Simulation summary

PBEsol predicts that O on Ge's site in zinc-blende GeSi [F-43m] (ordered model, charge -1, 1 unpaired electron, O relaxed off the site, like an interstitial beside a vacancy) (remark: from a small supercell, whose images affect the defect strongly; rough, as an atom is too loosely held to be harmonic; the force constants are rough) has an on-site force constant of O along the softest direction of 1.6 eV/Å², a middle eigenvalue of the on-site force-constant matrix of O of 3.9 eV/Å² and an O self-force constant along the stiffest principal axis of 35.6 eV/Å².